RhF$_{6}$ adsorbed on Si-terminated MnP-type RhSi(011) (axes b < a < c) precovered with 20.2 Rh per nm², A = 1.58 nm² / optB88-vdW//rev-vdW-DF2 (remark: the same calculation in rev-vdW-DF2 missed its lab check on clean surfaces; an adsorbed state may be short-lived; it may split as it lands) / change in adsorption energy from the clean surface (positive if weaker) 0.81 eV
Al(C2H5)3 adsorbed on Al-terminated θ-CuAl2(001) precovered with 3.3 (Cp) per nm², 1.83 nm² cell / RPBE//rev-vdW-DF2 (remark: the same calculation in rev-vdW-DF2 missed its lab check on clean surfaces; the clean surface's cell may differ in width; it binds differently on the clean surface) / change in adsorption energy from the clean surface (positive if weaker) 0.22 eV
SiCl adsorbed on a silicon-terminated Mo$_{3}$Si(110) slab precovered with 8.9 carbon atoms per nm², A = 1.35 nm² / r2SCAN+rVV10//rev-vdW-DF2 (remark: the same calculation in rev-vdW-DF2 missed its lab check on clean surfaces; the surface itself rearranges; the layer rearranges into a higher form than its reference, and a lower one may exist; may include a further rebuilding of the surface; the clean surface was searched harder than the layer) / change in adsorption energy from the clean surface (positive if weaker) 0.70 eV
COOH* on Rh(111) with C5H5 preadsorbed at 1.3 nm⁻², A = 1.57 nm² / optB88-vdW//rev-vdW-DF2 (remark: the same calculation in rev-vdW-DF2 missed its lab check on clean surfaces; the clean surface's cell may differ in width) / change in adsorption energy from the clean surface (positive if weaker) -0.09 eV